Relaxed structures from a DFT study of Ti on Si's site at the 90° Shockley partial in Si (Fd-3m)

They can include metastable forms and reference structures, such as a clean host or a free molecule. Learned potentials proposed many of the starting structures, and made any amorphous part.

The defect in the dipole's cell (Si575Ti, charge +2), relaxed in r2SCAN:
576
Lattice="18.8433 -18.9121 -0.0004 21.0148 18.9121 -0.0003 0 0 15.3992" pbc="T T T"
Si 16.438 -12.999 0.038
Si 23.077 -12.994 0.044
Si 18.657 -12.211 0.034
Si 25.253 -12.16 0.037
Si 11.925 -9.857 0.025
Si 7.478 -6.656 0.048
Si 9.708 -5.79 0.043
Si 30.715 3.355 0.037
Si 30.71 5.779 0.032
Si 32.938 6.653 0.038
Si 26.257 9.062 0
Si 28.496 9.857 0.028
Si 15.166 12.174 0.024
Si 21.757 12.211 0.036
Si 17.341 13.007 0.032
Si 23.973 12.997 0.045
Si 21 -16.154 0.096
Si 16.529 -15.363 0.074
Si 9.698 -3.374 0.066
Si 31.773 -2.859 0.116
Si 5.069 -2.75 0.105
Si 37.877 -0.398 0.145
Si 35.324 2.74 0.076
Si 8.646 2.895 0.128
Si 4.339 3.564 0.1
Si 17.231 15.362 0.08
Si 23.869 15.358 0.087
Si 19.413 16.164 0.085
Si 2.476 0.4 0.185
Si 35.581 0.375 0.161
Si 4.734 -0.396 0.257
Si 31.29 -0.577 0.442
Si 9.09 0.618 0.53
Si 11.361 0.626 1.422
Si 29.059 -0.617 1.479
Si 15.746 -0.397 1.692
Si 26.427 -3.592 1.824
Si 13.15 -3.476 1.823
Si 19.898 -3.544 1.834
Si 28.637 -2.899 1.806
Si 15.45 -2.744 1.82
Si 22.132 -2.738 1.83
Si 22.382 -0.385 1.786
Si 18.01 0.39 1.759
Si 24.623 0.417 1.757
Si 18.288 2.741 1.816
Si 24.959 2.76 1.838
Si 11.775 2.908 1.782
Si 20.523 3.547 1.831
Si 13.99 3.596 1.8
Si 14.052 5.936 1.842
Si 15.288 -9.841 1.924
Si 21.94 -9.848 1.918
Si 28.519 -9.799 1.868
Si 17.52 -9.059 1.915
Si 24.138 -9.043 1.91
Si 30.738 -6.785 1.865
Si 17.556 -6.694 1.876
Si 24.16 -6.698 1.873
Si 13.085 -5.857 1.876
Si 19.788 -5.905 1.87
Si 26.366 -5.929 1.852
Si 27.253 3.511 1.857
Si 20.634 5.908 1.868
Si 27.331 5.883 1.894
Si 29.595 6.625 1.949
Si 16.259 6.703 1.862
Si 22.866 6.7 1.879
Si 9.685 6.798 1.861
Si 16.281 9.049 1.901
Si 22.902 9.064 1.917
Si 11.904 9.81 1.867
Si 25.133 9.849 1.929
Si 18.479 9.854 1.912
Si 17.674 -16.147 2.005
Si 19.88 -15.357 2.009
Si 13.082 -13.021 1.968
Si 19.774 -12.998 1.965
Si 15.308 -12.214 1.958
Si 21.975 -12.205 1.961
Si 10.814 -9.028 1.952
Si 10.828 -6.623 1.956
Si 32.917 -5.976 1.955
Si 6.323 -5.888 1.977
Si 32.855 -3.643 2.019
Si 6.248 -3.516 2.015
Si 34.985 -2.755 2.019
Si 8.469 -2.651 2.026
Si 31.945 2.657 2.004
Si 5.436 2.766 2.034
Si 34.167 3.519 1.996
Si 7.567 3.659 2.04
Si 7.505 5.99 1.969
Si 29.611 9.031 1.952
Si 18.44 12.211 1.951
Si 25.111 12.219 1.964
Si 20.64 13.004 1.963
Si 20.527 15.363 2.005
Si 22.729 16.152 2.016
Si 1.381 -0.403 2.09
Si 38.971 0.4 2.069
Si 34.593 -0.411 2.161
Si 5.808 0.419 2.201
Si 32.311 0.319 2.324
Si 8.087 -0.315 2.389
Si 12.375 -0.307 3.417
Si 28.049 0.319 3.469
Si 25.754 -0.393 3.623
Si 14.669 0.404 3.593
Si 29.651 -3.744 3.75
Si 25.424 -2.737 3.738
Si 12.026 -2.649 3.739
Si 19.077 -0.4 3.7
Si 21.326 0.41 3.716
Si 14.997 2.749 3.719
Si 17.221 3.534 3.742
Si 10.772 3.756 3.732
Si 18.634 -9.842 3.845
Si 25.223 -9.826 3.84
Si 20.85 -9.051 3.838
Si 14.166 -9.05 3.845
Si 27.421 -9.05 3.794
Si 14.197 -6.668 3.806
Si 20.884 -6.69 3.8
Si 27.425 -6.73 3.78
Si 29.644 -6.048 3.778
Si 16.451 -5.904 3.796
Si 23.098 -5.887 3.793
Si 16.553 -3.54 3.753
Si 23.204 -3.529 3.758
Si 18.814 -2.753 3.756
Si 28.395 2.665 3.755
Si 21.606 2.762 3.759
Si 23.865 3.555 3.768
Si 17.326 5.891 3.781
Si 23.97 5.917 3.804
Si 10.777 6.061 3.775
Si 12.997 6.74 3.772
Si 19.54 6.695 3.795
Si 26.222 6.689 3.821
Si 13 9.062 3.794
Si 19.575 9.056 3.831
Si 15.2 9.835 3.83
Si 21.789 9.849 3.844
Si 20.999 -16.154 3.941
Si 16.549 -15.351 3.926
Si 16.447 -12.989 3.888
Si 23.077 -12.994 3.892
Si 18.665 -12.205 3.885
Si 25.253 -12.16 3.887
Si 11.928 -9.849 3.876
Si 7.478 -6.656 3.897
Si 9.708 -5.789 3.893
Si 9.697 -3.374 3.915
Si 35.348 2.76 3.934
Si 30.725 3.386 3.9
Si 4.337 3.564 3.947
Si 30.716 5.799 3.888
Si 32.946 6.665 3.889
Si 26.256 9.066 3.854
Si 28.497 9.858 3.877
Si 15.169 12.171 3.873
Si 21.758 12.211 3.88
Si 17.345 13.002 3.883
Si 23.974 12.997 3.892
Si 17.24 15.356 3.933
Si 23.871 15.358 3.932
Si 19.42 16.162 3.94
Si 31.78 -2.882 3.96
Si 5.07 -2.75 3.95
Si 37.931 -0.393 4.018
Si 2.474 0.4 4.016
Si 8.645 2.894 3.978
Si 4.733 -0.395 4.095
Si 35.669 0.403 4.064
Si 31.336 -0.604 4.344
Si 9.088 0.617 4.381
Si 29.088 -0.611 5.311
Si 11.358 0.625 5.272
Si 15.743 -0.396 5.546
Si 22.43 -0.384 5.625
Si 18.004 0.393 5.616
Si 24.699 0.406 5.58
Si 11.774 2.908 5.632
Si 28.519 -9.797 5.717
Si 30.739 -6.78 5.714
Si 17.56 -6.69 5.726
Si 24.167 -6.692 5.722
Si 13.085 -5.855 5.726
Si 19.793 -5.9 5.72
Si 26.373 -5.921 5.7
Si 26.441 -3.582 5.668
Si 13.149 -3.475 5.673
Si 19.906 -3.539 5.685
Si 28.655 -2.89 5.653
Si 15.449 -2.743 5.671
Si 22.143 -2.734 5.68
Si 18.286 2.744 5.669
Si 24.978 2.754 5.682
Si 20.52 3.549 5.685
Si 27.277 3.49 5.688
Si 13.988 3.596 5.652
Si 14.051 5.936 5.694
Si 20.632 5.91 5.72
Si 27.34 5.87 5.736
Si 16.261 6.695 5.709
Si 22.863 6.702 5.732
Si 9.684 6.798 5.711
Si 16.287 9.038 5.745
Si 11.904 9.814 5.718
Si 13.088 -13.012 5.82
Si 19.781 -12.992 5.816
Si 15.316 -12.208 5.809
Si 21.982 -12.2 5.811
Si 15.292 -9.836 5.774
Si 21.945 -9.843 5.768
Si 17.524 -9.055 5.765
Si 10.815 -9.024 5.803
Si 24.143 -9.037 5.76
Si 10.828 -6.62 5.806
Si 32.922 -5.979 5.805
Si 6.321 -5.886 5.826
Si 7.504 5.99 5.819
Si 29.598 6.634 5.802
Si 29.611 9.038 5.804
Si 22.9 9.067 5.768
Si 18.482 9.848 5.76
Si 25.131 9.852 5.781
Si 18.45 12.204 5.797
Si 25.109 12.222 5.815
Si 20.648 12.999 5.81
Si 17.691 -16.14 5.858
Si 19.892 -15.35 5.86
Si 32.861 -3.645 5.87
Si 6.245 -3.514 5.864
Si 34.994 -2.756 5.869
Si 8.467 -2.65 5.875
Si 1.42 -0.401 5.939
Si 39.036 0.414 5.92
Si 31.959 2.666 5.857
Si 5.433 2.766 5.883
Si 34.182 3.528 5.85
Si 7.565 3.658 5.889
Si 20.541 15.357 5.851
Si 22.74 16.151 5.864
Si 34.623 -0.409 6.026
Si 5.797 0.418 6.049
Si 8.08 -0.314 6.238
Si 32.338 0.33 6.206
Si 12.371 -0.307 7.268
Si 28.098 0.341 7.317
Si 14.664 0.404 7.443
Si 19.095 -0.399 7.545
Si 25.795 -0.392 7.48
Si 27.426 -9.043 7.644
Si 27.432 -6.722 7.629
Si 29.652 -6.036 7.631
Si 16.453 -5.902 7.645
Si 23.105 -5.882 7.642
Si 29.667 -3.727 7.601
Si 16.555 -3.537 7.602
Si 23.216 -3.524 7.608
Si 18.817 -2.751 7.604
Si 25.443 -2.734 7.588
Si 12.024 -2.649 7.589
Si 21.356 0.406 7.556
Si 14.996 2.748 7.569
Si 28.417 2.683 7.607
Si 21.614 2.76 7.605
Si 17.218 3.537 7.595
Si 23.875 3.547 7.612
Si 10.771 3.756 7.582
Si 17.325 5.895 7.635
Si 10.776 6.062 7.625
Si 12.995 6.744 7.624
Si 19.539 6.697 7.647
Si 12.999 9.068 7.647
Si 16.455 -12.983 7.739
Si 23.079 -12.992 7.744
Si 18.671 -12.2 7.735
Si 25.255 -12.157 7.737
Si 11.931 -9.844 7.726
Si 18.638 -9.837 7.696
Si 25.227 -9.821 7.69
Si 14.169 -9.047 7.695
Si 20.855 -9.047 7.688
Si 7.476 -6.652 7.746
Si 14.199 -6.665 7.656
Si 20.889 -6.685 7.65
Si 9.707 -5.788 7.743
Si 30.723 5.808 7.738
Si 23.974 5.912 7.651
Si 26.226 6.679 7.664
Si 32.952 6.67 7.741
Si 19.574 9.058 7.684
Si 26.257 9.061 7.701
Si 15.207 9.817 7.673
Si 21.789 9.85 7.696
Si 28.494 9.863 7.726
Si 15.186 12.147 7.707
Si 21.758 12.212 7.734
Si 17.357 12.992 7.727
Si 23.973 12.999 7.745
Si 21.002 -16.152 7.796
Si 16.561 -15.344 7.778
Si 9.696 -3.373 7.765
Si 31.803 -2.879 7.818
Si 5.071 -2.749 7.804
Si 37.985 -0.392 7.848
Si 35.364 2.764 7.784
Si 8.643 2.895 7.828
Si 30.745 3.395 7.753
Si 4.34 3.566 7.799
Si 17.26 15.345 7.772
Si 23.871 15.36 7.786
Si 19.437 16.159 7.782
Si 2.477 0.402 7.881
Si 35.751 0.416 7.886
Si 4.734 -0.395 7.954
Si 9.084 0.617 8.23
Si 31.429 -0.594 8.259
Si 11.355 0.625 9.122
Si 29.112 -0.614 9.183
Si 15.744 -0.397 9.391
Si 24.724 0.402 9.436
Si 26.446 -3.58 9.525
Si 13.149 -3.475 9.523
Si 19.908 -3.538 9.533
Si 28.667 -2.892 9.517
Si 15.449 -2.743 9.52
Si 22.146 -2.733 9.528
Si 22.445 -0.385 9.477
Si 18.007 0.393 9.456
Si 18.288 2.743 9.516
Si 24.983 2.753 9.532
Si 11.773 2.907 9.481
Si 20.523 3.549 9.53
Si 27.278 3.488 9.538
Si 13.988 3.595 9.5
Si 14.052 5.935 9.542
Si 15.293 -9.835 9.624
Si 21.947 -9.842 9.619
Si 28.521 -9.794 9.568
Si 17.525 -9.054 9.615
Si 24.146 -9.034 9.61
Si 30.741 -6.766 9.57
Si 17.561 -6.689 9.575
Si 24.171 -6.688 9.573
Si 32.946 -6.023 9.638
Si 13.085 -5.856 9.576
Si 19.794 -5.9 9.57
Si 26.38 -5.918 9.551
Si 20.633 5.91 9.568
Si 27.341 5.87 9.586
Si 29.595 6.643 9.646
Si 16.259 6.701 9.564
Si 22.865 6.701 9.578
Si 9.685 6.801 9.561
Si 16.284 9.046 9.603
Si 22.901 9.065 9.617
Si 11.902 9.824 9.573
Si 18.482 9.85 9.613
Si 25.132 9.849 9.628
Si 17.687 -16.143 9.714
Si 19.89 -15.352 9.713
Si 13.092 -13.013 9.67
Si 19.78 -12.993 9.668
Si 15.318 -12.208 9.659
Si 21.982 -12.199 9.663
Si 10.815 -9.024 9.653
Si 10.828 -6.62 9.656
Si 6.321 -5.887 9.678
Si 32.901 -3.709 9.684
Si 6.246 -3.514 9.717
Si 35.019 -2.773 9.702
Si 8.467 -2.65 9.727
Si 31.979 2.646 9.696
Si 5.435 2.767 9.735
Si 34.191 3.526 9.701
Si 7.567 3.66 9.741
Si 7.505 5.993 9.669
Si 29.609 9.043 9.65
Si 18.446 12.206 9.654
Si 25.109 12.221 9.664
Si 20.645 13.001 9.664
Si 20.535 15.359 9.709
Si 22.736 16.152 9.719
Si 1.407 -0.4 9.803
Si 34.741 -0.416 9.822
Si 39.012 0.408 9.795
Si 5.802 0.419 9.904
Si 8.082 -0.314 10.091
Si 32.535 0.332 10.072
Si 12.373 -0.307 11.116
Si 28.104 0.328 11.241
Si 25.799 -0.417 11.347
Si 14.667 0.404 11.291
Si 25.438 -2.753 11.448
Si 12.025 -2.649 11.439
Si 19.086 -0.4 11.387
Si 21.342 0.408 11.392
Si 14.997 2.748 11.418
Si 17.22 3.536 11.443
Si 10.772 3.756 11.432
Si 18.633 -9.843 11.546
Si 25.233 -9.812 11.54
Si 20.85 -9.051 11.538
Si 14.167 -9.05 11.545
Si 27.435 -9.029 11.495
Si 14.198 -6.668 11.506
Si 20.886 -6.689 11.499
Si 27.446 -6.701 11.483
Si 29.666 -5.99 11.487
Si 16.451 -5.904 11.495
Si 23.102 -5.887 11.493
Si 29.721 -3.659 11.476
Si 16.554 -3.539 11.45
Si 23.208 -3.528 11.458
Si 18.815 -2.752 11.451
Ti 30.696 -0.677 11.515
Si 28.415 2.686 11.46
Si 21.612 2.761 11.452
Si 23.872 3.55 11.457
Si 17.326 5.894 11.485
Si 23.973 5.914 11.499
Si 10.777 6.062 11.474
Si 12.997 6.74 11.471
Si 19.54 6.697 11.496
Si 26.225 6.682 11.512
Si 13.001 9.062 11.493
Si 19.574 9.058 11.535
Si 26.257 9.062 11.55
Si 15.202 9.831 11.535
Si 21.789 9.849 11.545
Si 21.002 -16.151 11.647
Si 16.546 -15.357 11.632
Si 16.445 -12.994 11.591
Si 23.082 -12.988 11.594
Si 18.663 -12.206 11.587
Si 25.259 -12.151 11.587
Si 11.929 -9.848 11.576
Si 7.477 -6.654 11.598
Si 9.707 -5.789 11.593
Si 9.696 -3.373 11.616
Si 31.919 -2.852 11.599
Si 35.347 2.741 11.641
Si 30.738 3.405 11.581
Si 4.341 3.568 11.65
Si 30.715 5.813 11.574
Si 32.946 6.665 11.588
Si 28.496 9.86 11.578
Si 15.174 12.166 11.582
Si 21.757 12.212 11.585
Si 17.35 12.997 11.585
Si 23.973 12.997 11.595
Si 17.242 15.35 11.637
Si 23.87 15.359 11.638
Si 19.424 16.159 11.642
Si 5.07 -2.75 11.655
Si 37.943 -0.396 11.732
Si 2.477 0.402 11.736
Si 8.645 2.895 11.678
Si 4.734 -0.395 11.806
Si 35.681 0.383 11.79
Si 9.087 0.617 12.081
Si 11.358 0.625 12.972
Si 15.745 -0.397 13.24
Si 28.989 -0.526 13.314
Si 22.416 -0.387 13.311
Si 18.007 0.392 13.305
Si 24.68 0.407 13.271
Si 11.775 2.908 13.331
Si 28.52 -9.795 13.417
Si 30.738 -6.778 13.413
Si 17.554 -6.697 13.425
Si 24.165 -6.693 13.424
Si 13.085 -5.857 13.426
Si 19.788 -5.906 13.419
Si 26.373 -5.923 13.406
Si 26.448 -3.587 13.379
Si 13.15 -3.476 13.372
Si 19.9 -3.543 13.381
Si 28.656 -2.852 13.386
Si 15.449 -2.744 13.369
Si 22.137 -2.738 13.377
Si 18.287 2.743 13.365
Si 24.973 2.755 13.378
Si 20.522 3.548 13.379
Si 27.269 3.495 13.391
Si 13.99 3.595 13.35
Si 14.053 5.935 13.392
Si 20.633 5.91 13.418
Si 27.337 5.873 13.433
Si 16.26 6.699 13.414
Si 22.865 6.701 13.428
Si 9.685 6.8 13.41
Si 11.903 9.816 13.412
Si 13.063 -13.051 13.517
Si 19.778 -12.996 13.517
Si 15.294 -12.231 13.508
Si 21.979 -12.202 13.512
Si 15.281 -9.853 13.474
Si 21.944 -9.845 13.468
Si 17.515 -9.065 13.465
Si 10.814 -9.027 13.502
Si 24.142 -9.038 13.46
Si 10.828 -6.622 13.506
Si 32.915 -5.968 13.504
Si 6.322 -5.887 13.528
Si 31.892 2.582 13.52
Si 34.129 3.473 13.542
Si 7.505 5.992 13.519
Si 29.597 6.629 13.499
Si 16.284 9.045 13.455
Si 29.61 9.034 13.503
Si 22.901 9.066 13.467
Si 25.132 9.849 13.479
Si 18.481 9.851 13.464
Si 18.444 12.208 13.506
Si 25.109 12.22 13.515
Si 20.644 13 13.515
Si 17.684 -16.146 13.564
Si 19.887 -15.354 13.563
Si 32.855 -3.633 13.579
Si 6.246 -3.515 13.567
Si 8.468 -2.65 13.577
Si 34.986 -2.741 13.559
Si 32.006 0.168 13.621
Si 39.009 0.406 13.649
Si 5.436 2.766 13.585
Si 7.567 3.659 13.59
Si 20.532 15.358 13.56
Si 22.734 16.15 13.569
Si 1.404 -0.402 13.655
Si 34.44 -0.425 13.651
Si 5.802 0.419 13.755
Si 8.083 -0.314 13.941
Si 12.375 -0.308 14.966
Si 14.669 0.403 15.141
Si 19.084 -0.401 15.237
Si 25.657 -0.397 15.22
Si 21.339 0.408 15.245
Si 27.887 0.373 15.153
Si 27.422 -9.05 15.345
Si 20.879 -6.694 15.349
Si 27.425 -6.731 15.333
Si 29.644 -6.051 15.33
Si 16.449 -5.906 15.344
Si 23.093 -5.893 15.343
Si 29.655 -3.746 15.312
Si 16.552 -3.541 15.3
Si 23.196 -3.536 15.307
Si 18.814 -2.754 15.302
Si 25.416 -2.75 15.293
Si 12.027 -2.649 15.289
Si 14.998 2.748 15.268
Si 28.365 2.692 15.331
Si 21.61 2.76 15.302
Si 17.221 3.535 15.293
Si 23.869 3.551 15.308
Si 10.773 3.757 15.281
Si 17.326 5.894 15.335
Si 23.973 5.914 15.349
Si 10.777 6.062 15.323
Si 12.997 6.743 15.32
Si 19.54 6.696 15.346
Si 12.999 9.065 15.341
Si 18.629 -9.848 15.394
Si 25.223 -9.826 15.39
Si 14.163 -9.055 15.394
Si 20.845 -9.055 15.387
Si 14.196 -6.672 15.355
Si 26.225 6.682 15.363
Si 19.574 9.057 15.385
Si 15.198 9.838 15.379
Si 21.789 9.849 15.396
